Computed values

- Co2PtSi6 in P-3m1, (10-10) surface, 6.6 Å film: GGA-PBEsol average nearest-neighbour interatomic distance 2.279 angstrom, separation of the film's two opposite outermost atomic planes 5.384 angstrom, separation of the closest pair of atoms 2.230 angstrom
- (11-20) rhombohedral ordered Mg0.5Zn0.5O surface in R-3m, slab thickness = 6.0 Å: GGA-PBEsol average nearest-neighbour interatomic distance 2.001 angstrom, separation of the film's two opposite outermost atomic planes 4.438 angstrom, separation of the closest pair of atoms 1.985 angstrom
- (001) monoclinic Al4Ni3 surface in C2/m, slab thickness = 13.7 Å: GGA-PBE average nearest-neighbour interatomic distance 2.402 angstrom, separation of the film's two opposite outermost atomic planes 12.05 angstrom, separation of the closest pair of atoms 2.353 angstrom
- (110) cubic AlSb surface in F-43m, slab thickness = 4.4 Å: r²SCAN average nearest-neighbour interatomic distance 2.614 angstrom, separation of the film's two opposite outermost atomic planes 2.719 angstrom, separation of the closest pair of atoms 2.614 angstrom
- S8SnTiZr2, two-dimensional crystal: GGA-PBEsol average nearest-neighbour interatomic distance 2.486 angstrom, thickness d from the bottommost to the topmost atom 3.148 angstrom, lattice parameter a 3.570 angstrom, b-axis length 12.44 angstrom, average distance d_avg from Zr to the 6 nearest atoms 2.544 angstrom
- Heusler ScCu2In in Fm-3m, (110) surface, 6.7 Å film: GGA-PBEsol average nearest-neighbour interatomic distance 2.703 angstrom, separation of the film's two opposite outermost atomic planes 4.500 angstrom, separation of the closest pair of atoms 2.691 angstrom
- W2MoGeSi5 in Cm, (010) surface, 4.6 Å film: GGA-PBE average nearest-neighbour interatomic distance 2.550 angstrom, separation of the film's two opposite outermost atomic planes 3.260 angstrom, separation of the closest pair of atoms 2.475 angstrom
- NiAs-type PtSn in P63/mmc, (11-20) surface, 6.2 Å film: GGA-PBEsol average nearest-neighbour interatomic distance 2.674 angstrom, separation of the film's two opposite outermost atomic planes 4.083 angstrom, separation of the closest pair of atoms 2.650 angstrom
- (001) cubic PtSiSr surface in P213, slab thickness = 12.9 Å: GGA-PBEsol average nearest-neighbour interatomic distance 2.579 angstrom, separation of the film's two opposite outermost atomic planes 11.59 angstrom, separation of the closest pair of atoms 2.283 angstrom
- (001) monoclinic ordered Zr0.5Ti0.5O2 surface in P2/c, slab thickness = 7.7 Å: GGA-PBE average nearest-neighbour interatomic distance 1.929 angstrom, separation of the film's two opposite outermost atomic planes 6.192 angstrom, separation of the closest pair of atoms 1.784 angstrom
- (010) monoclinic NiPdTe4 surface in C2/m, slab thickness = 4.0 Å: GGA-PBE average nearest-neighbour interatomic distance 2.494 angstrom, separation of the film's two opposite outermost atomic planes 2.006 angstrom, separation of the closest pair of atoms 2.461 angstrom
- 3R-MoTe2 in R3m, two-dimensional crystal, 2 monolayers: rev-vdW-DF2 average nearest-neighbour interatomic distance 2.737 angstrom, thickness d from the bottommost to the topmost atom 10.71 angstrom, average spacing between adjacent layers 7.080 angstrom
- CoPdGeSi in P21, (100) surface, 14.1 Å film: GGA-PBEsol average nearest-neighbour interatomic distance 2.385 angstrom, separation of the film's two opposite outermost atomic planes 12.56 angstrom, separation of the closest pair of atoms 2.284 angstrom
- wurtzite AlAs in P63mc, (10-10) surface, 10.5 Å film: r²SCAN average nearest-neighbour interatomic distance 2.414 angstrom, separation of the film's two opposite outermost atomic planes 8.558 angstrom, separation of the closest pair of atoms 2.346 angstrom
- (100) orthorhombic ordered NiGe0.5Si0.5 surface in Pmn21, slab thickness = 8.5 Å: GGA-PBE average nearest-neighbour interatomic distance 2.295 angstrom, separation of the film's two opposite outermost atomic planes 6.890 angstrom, separation of the closest pair of atoms 2.244 angstrom
- (110) tetragonal GaLiS2 surface in I-42d, slab thickness = 6.0 Å: GGA-PBE average nearest-neighbour interatomic distance 2.280 angstrom, separation of the film's two opposite outermost atomic planes 4.423 angstrom, separation of the closest pair of atoms 2.168 angstrom